Simulation summary

crystal, system, functional, remark, 0 K thermochemical threshold energy [eV]
gas-phase dissociative ionization e⁻ + InCpMe → InCp⁺ + CH3 + 2 e⁻, -, PBE0-D3(BJ)//ωB97X-D3(BJ), not checked against measurements, 7.96
the gas-phase dissociative ionization e⁻ + MoOClBr → MoClBr + O⁺ + 2 e⁻, -, r2SCAN-D4//ωB97X-D3(BJ), not checked against measurements, 20.45
gas-phase electron-impact dissociative ionization e + GaCl(NH₂)₂ → Ga(NH₂)₂⁺ + Cl + 2e, -, PBE0-D3(BJ)//ωB97X-D3(BJ), not checked against measurements, 11.13
the gas-phase dissociative ionization e⁻ + Ni(CO)3 → Ni(CO)2⁺ + CO + 2 e⁻, -, r2SCAN-D4//ωB97X-D3(BJ), not checked against measurements; the double hybrid and the other functionals disagree, 10.02
"dissociative electron ionisation of an isolated SnF₄(AsH₃) molecule giving neutral SnF₃(AsH₃), F⁺ and 2 outgoing electrons", -, B2GP-PLYP-D3(BJ)//ωB97X-D3(BJ), not checked against measurements, 21.99
gas-phase dissociative ionization e⁻ + Cu(acac)(CNMe) → Cu(CNMe)⁺ + acac + 2 e⁻, "CNMe: methyl isocyanide, acac: acetylacetonato", B2GP-PLYP-D3(BJ)//ωB97X-D3(BJ), not checked against measurements, 10.10
gas-phase dissociative ionization e⁻ + nBuOH → CH3CH2CH2CH2O⁺ (rearranged) + H + 2 e⁻, parent molecule: 1-butanol, ωB97M-V//ωB97X-D3(BJ), -, 10.36
gas-phase dissociative electron attachment e⁻ + WCl5(SMe2) → WCl5⁻ + Me2S, -, PBE0-D3(BJ)//ωB97X-D3(BJ), not checked against measurements, -2.27
gas-phase dissociative electron attachment e⁻ + SiH2(nPr) → SiH2 + nPr⁻, -, B2GP-PLYP-D3(BJ)//ωB97X-D3(BJ), not checked against measurements, 2.77
the gas-phase dissociative ionization e⁻ + TeMeCl → TeMe + Cl⁺ + 2 e⁻, -, ωB97M-V//ωB97X-D3(BJ), not checked against measurements, 15.59
F⁻ + MoH₂F₃⁺ (rearranged) ion-pair channel of gas-phase MoH₂F₄ under electron impact, -, r2SCAN-D4//ωB97X-D3(BJ), not checked against measurements, 9.50
the gas-phase ion-pair formation e⁻ + MoH(CO)3 → MoH(CO)2⁻ + CO⁺ + e⁻, -, r2SCAN-D4//ωB97X-D3(BJ), not checked against measurements; a ground state's spin is unsure, 13.94